Q: What does HSE give for the (010) surface of Cd3SeTe2 in Cc (20.2 Å film)?
A: The theoretical band gap is 1.74 eV.

Task: estimate the HSE result for CaNbGe in I4/mmm.
Answer: theoretical band gap 0.00 eV

Task: estimate the GGA-PBEsol result for a (101)-oriented slab of Au₂SiTe₄ (thickness t ≈ 10 Å (ordered-cell indices), S substitution at the outermost Te sites).
Answer: theoretical band gap 0.00 eV

Q: What does r²SCAN give for the (11-20) surface of Pt2NiCuAl6 in P3m1 (6.2 Å film)?
A: The theoretical band gap is 0.00 eV.

Task: estimate the HSE result for a (101̄0)-oriented slab of tantalum chromium germanide (TaCrGe) (thickness ≈ 12 Å, indices referred to the ordered cell).
Answer: theoretical band gap 0.00 eV

Q: What does HSE give for a (100)-oriented slab of intermetallic MgHf₂Ni₂ (thickness t ≈ 7 Å (ordered-cell indices), Ti substitution at the outermost Hf sites)?
A: The theoretical band gap is 0.00 eV.

Q: What does GGA-PBEsol give for the (100) surface of Pd7Ni5 in C2/m (5.4 Å film)?
A: The theoretical band gap is 0.00 eV.

Q: What does r²SCAN give for the (100) AlB₂PAs₂ surface in Imm2 (7.0 Å thin film)?
A: The theoretical band gap is 0.79 eV.

Task: estimate the GGA-PBEsol result for MgZn₂S₂Se in Imm2.
Answer: theoretical band gap 2.00 eV

Q: What does HSE give for lithium niobium selenide (LiNbSe₃) in R3̄?
A: The theoretical band gap is 1.25 eV.

Q: What does HSE give for the (112̄0) intermetallic RhPd₂In₆ surface in P3̄m1 (6.7 Å thin film)?
A: The theoretical band gap is 0.00 eV.

Task: estimate the r²SCAN result for intermetallic La₃Rh₂In₂Ga in Amm2.
Answer: theoretical band gap 0.00 eV